Calculated properties

Within DFT-LDA, CoCuGeSi (010) (Pmn21, no. 31) (5.6 Å thick film) is found to have a density of states within about 0.2 eV of the Fermi energy of 0.732 states/eV per atom.
The Bi_Si defect (next to 3 Si and 1 Sn) in ordered Sn0.125Si0.875 (P-43m, no. 215) (1 out of 28) was studied in GGA-PBE, where its lattice parameter a equals 5.652 Å, its mean dopant-site bond length (CN = 4) equals 2.734 Å and its lattice volume change on a per-atom basis equals 2.179 %.
Li2RhGa (F-43m) was studied in GGA-PBEsol, where its density of states within about 0.4 eV of the Fermi energy equals 0.331 states/eV per atom.
LaSbTe (100) (P4/nmm, no. 129) (11.1 Å thick film) was studied in GGA-PBE, where its surface energy σ equals 0.78 J/m².